DFT results

## Sc4InGeC2 (P-6m2)
DFT-r2SCAN results
density of states within about 0.2 eV of the Fermi level: 0.335 states/eV per atom

## Ta6Nb (R-3, #148)
r2SCAN+SOC results
density of states within about 0.2 eV of the Fermi level: 1.369 states/eV per atom

## Ca2MgPd2 (Immm, #71), under biaxial strain of +2.4% in the (001) plane, other dimensions fixed
DFT-r2SCAN results
density of states within about 0.2 eV of the Fermi level: 0.407 states/eV per atom
energy relative to the unstrained cell: 11.63 meV/atom
mean in-plane stress, positive in tension: 3.223 GPa

## Au2AgIn2Sn (P-4m2, #115), under biaxial strain of -2.25% in the (001) plane, other dimensions fixed
DFT-PBEsol results
density of states within about 0.2 eV of the Fermi level: 0.339 states/eV per atom
mean in-plane stress, positive in tension: -4.268 GPa

## NbW4Mo (C2/m)
DFT-PBEsol results
density of states within about 0.2 eV of the Fermi level: 0.405 states/eV per atom

## SrCu2Al3 (P6/mmm), on the lattice of SrAg2Al3
DFT-HSE06 results
density of states within about 0.2 eV of the Fermi level: 0.272 states/eV per atom

## NbMoAl6 (P4/mmm)
DFT-PBEsol results
density of states within about 0.2 eV of the Fermi level: 0.499 states/eV per atom

## Pd3In2 (I4/mmm)
DFT (LDA) results
density of states within about 0.2 eV of the Fermi level: 0.350 states/eV per atom

## MgHf2Ir (Fm-3m, #225)
DFT-PBEsol results
density of states within about 0.2 eV of the Fermi level: 0.891 states/eV per atom
mean Fermi velocity: 2.747 10⁵ m/s
shear modulus (Hill average): 28.77 GPa
Young's modulus (Hill average): 81.03 GPa
elastic constant C11: 191.0 GPa
elastic constant C12: 125.4 GPa

## Li5AgCu4 (Cmmm, #65)
DFT-r2SCAN results
density of states within about 0.2 eV of the Fermi level: 0.300 states/eV per atom

## Hf3NbN4 (P-6m2)
DFT-PBEsol results
density of states within about 0.2 eV of the Fermi level: 0.350 states/eV per atom
shear modulus (Hill average): 168.1 GPa
Young's modulus (Hill average): 423.2 GPa
elastic constant C11: 545.2 GPa
elastic constant C12: 158.1 GPa
elastic constant C13: 165.9 GPa

## BSi2As (I-42d, #122), with the lattice vectors of BSi2P
DFT (LDA) results
density of states within about 0.2 eV of the Fermi level: 0.037 states/eV per atom

## gamma′-Pt3Al, -0.8% isotropic strain within the (110) plane
DFT-PBEsol results
density of states within about 0.2 eV of the Fermi level: 0.644 states/eV per atom
mean Fermi velocity: 3.907 10⁵ m/s
energy relative to the unstrained cell: 2.569 meV/atom
mean in-plane stress, positive in tension: -3.578 GPa

## BaPd2Al3 (P6/mmm, #191)
DFT (LDA) results
density of states within about 0.2 eV of the Fermi level: 0.704 states/eV per atom

## Sc3SeS2 (Immm)
DFT-PBEsol results
density of states within about 0.2 eV of the Fermi level: 0.523 states/eV per atom
shear modulus (Hill average): 53.68 GPa
Young's modulus (Hill average): 137.1 GPa
Poisson's ratio (Hill average): 0.277
longitudinal speed of sound in a polycrystal: 6.367 km/s
transverse speed of sound in a polycrystal: 3.535 km/s

## Y2AlSi2 (Immm, #71), +1% isotropic strain within the (001) plane
HISS results
density of states within about 0.2 eV of the Fermi level: 0.360 states/eV per atom
energy relative to the unstrained cell: 2.354 meV/atom
mean in-plane stress, positive in tension: 1.769 GPa

## HfCo5 (Cmmm, #65)
DFT-PBEsol results
density of states within about 0.2 eV of the Fermi level: 0.881 states/eV per atom
spin polarisation near the Fermi level: -44.09 %
shear modulus (Hill average): 96.19 GPa
Young's modulus (Hill average): 250.4 GPa
largest spin moment on one atom: 1.366 μB
Poisson's ratio (Hill average): 0.302

## Mo4Cu3Pt (Fmm2, #42), with the lattice vectors of Mo4Ir3Pt
v2-sregTM results
density of states within about 0.2 eV of the Fermi level: 0.700 states/eV per atom

## ZnGa3Y4 (Imm2, #44)
DFT (LDA) results
density of states within about 0.2 eV of the Fermi level: 0.786 states/eV per atom

## NbZn2 (P6/mmm)
r2SCAN+rVV10 results
density of states within about 0.2 eV of the Fermi level: 0.321 states/eV per atom
mean Fermi velocity: 4.297 10⁵ m/s

## BaAu2GaGe (I-4m2, #119)
DFT-HSE06 results
density of states within about 0.2 eV of the Fermi level: 0.382 states/eV per atom

## Zr4AuAlN2 (P-6m2, #187)
r2SCAN+SOC results
density of states within about 0.2 eV of the Fermi level: 0.398 states/eV per atom

## SnC6Si (P3m1, #156)
AM05 results
density of states within about 0.2 eV of the Fermi level: 0.177 states/eV per atom

## Zr2SSeTe2 (P3m1), -1% biaxial strain in the (0001) plane
rVV10 results
density of states within about 0.2 eV of the Fermi level: 0.247 states/eV per atom
energy relative to the unstrained cell: 1.822 meV/atom
mean in-plane stress, positive in tension: -0.974 GPa

## Ag2HgPbSe2Te2 (Fmm2, #42)
vdW-DF3-opt1 results
density of states within about 0.2 eV of the Fermi level: 0.362 states/eV per atom

## ScPt2Zn3 (P6/mmm)
N12 results
density of states within about 0.2 eV of the Fermi level: 0.573 states/eV per atom

## NbPt (Pmma, #51), uniaxial [001] strain of -0.8%
r2SCAN+D3(BJ) results
density of states within about 0.2 eV of the Fermi level: 0.795 states/eV per atom
mean Fermi velocity: 4.369 10⁵ m/s
energy relative to the unstrained cell: 1.048 meV/atom
uniaxial stress, positive in tension: -2.748 GPa

## TaNb3Ni2 (Fmm2, #42), with the lattice vectors of TaW3Ni2
DFT-r2SCAN results
density of states within about 0.2 eV of the Fermi level: 1.015 states/eV per atom

## Ca2AuCuP2 (P-6m2, #187), under biaxial strain of +1% in the (10-10) plane, other dimensions fixed
DFT (LDA) results
density of states within about 0.2 eV of the Fermi level: 0.213 states/eV per atom

## Cu2SnTe3 (Imm2, #44), at 6 GPa
SCAN results
density of states within about 0.2 eV of the Fermi level: 0.077 states/eV per atom

## Ca3MgO (Pm-3m, #221), with the lattice vectors of Ba3MgO
LDA+SOC results
density of states within about 0.2 eV of the Fermi level: 0.622 states/eV per atom

## La6MnZnN2 (I4/mmm, #139), under biaxial strain of +2.4% in the (110) plane, other dimensions fixed
vdW-DF2 results
density of states within about 0.2 eV of the Fermi level: 1.029 states/eV per atom
spin polarisation near the Fermi level: -8.04 %
largest spin moment on one atom: 3.877 μB